At the r²SCAN level, tetragonal HfPtPd2 in P4/mmm (remark: doubtful: the average over energy may be far from the value at the Fermi level itself, and can even change the other way) shows a DOS near EF (about ±0.4 eV) of 0.305 states/eV per atom.